Calculated properties

| crystal | system | theory | remark | result |
|---|---|---|---|---|
| bare monoclinic HfO2(001) | C atom (in C2H5O; bonded to 2 H, O and C) of reacted Si(OEt)4 (split into C6H15O3Si (on Hf and O) and C2H5O (on Hf)), coverage 0.95 per nm² | PBEsol ΔSCF on r2SCAN+rVV10 geometries | not checked against measurements; the surface is metastable, as it has a lower form; other products may be lower | core-level C 1s binding-energy shift (relative to C bonded to 2 H, O and C in gaseous Si(OEt)4) -0.24 eV |
| amorphous SiO2 with 4.1 OH per nm² | C atom (in C3H9OSi; bonded to 2 H, O and C) of the adsorbed product of the step O-H* + SiHMe(OEt)2 → O-SiHMe(OEt)* + EtOH, coverage 0.69 per nm² | r2SCAN ΔSCF on r2SCAN+rVV10 geometries | not checked against measurements; one small patch, and a learned potential made the glass; the surface is metastable, as it has a lower form; the product may have lower forms | core-level C 1s binding-energy shift (relative to C bonded to 2 H, O and C in gaseous SiHMe(OEt)2) -0.03 eV; initial-state part of the C 1s shift (relative to C bonded to 2 H, O and C in gaseous SiHMe(OEt)2) 0.68 eV; final-state (screening) part of the C 1s shift (relative to C bonded to 2 H, O and C in gaseous SiHMe(OEt)2) -0.71 eV |
| β-Si3N4(0001) with 6.0 F and 6.0 NH per nm² | C atom (in C4H10Al; bonded to 2 H, C and Al; one of 2 alike) of reacted AlEt3 (split into C4H10AlF (with F from the slab, on F) and C2H5 (on Si)), coverage 0.67 per nm² | HSE06 ΔSCF on r2SCAN+rVV10 geometries | not checked against measurements; other products may be lower | core-level C 1s binding-energy shift (relative to C bonded to 2 H, C and Al in gaseous AlEt3) -0.77 eV |
| amorphous Al2O3 with 7.2 OH per nm² | C atom (bonded to 3 H and C; one of 6 alike) of intact adsorbed W(NtBu)2(NMe2)2, coverage 0.45 per nm² | HSE06 ΔSCF on r2SCAN+rVV10 geometries | not checked against measurements; one small patch, and a learned potential made the glass; the surface is metastable, as it has a lower form; at best metastable, as a reacted form is lower | core-level C 1s binding-energy shift (relative to C bonded to 3 H and C in gaseous W(NtBu)2(NMe2)2) 0.06 eV |
| Si(100)-(2×1), with one OH and one H on each dimer, and every OH on the same side of the row | C atom (in a molecule with no bond to the surface; bonded to H and 2 C; one of 4 alike) of intact adsorbed benzotriazole, coverage 0.85 per nm² | r2SCAN ΔSCF on r2SCAN+rVV10 geometries | not checked against measurements; the surface is metastable, as it has a lower form | core-level C 1s binding-energy shift (relative to C bonded to H and 2 C in gaseous benzotriazole, a mean over 4 such atoms) -0.62 eV; initial-state part of the C 1s shift (relative to C bonded to H and 2 C in gaseous benzotriazole, a mean over 4 such atoms) 0.47 eV; final-state (screening) part of the C 1s shift (relative to C bonded to H and 2 C in gaseous benzotriazole, a mean over 4 such atoms) -1.09 eV |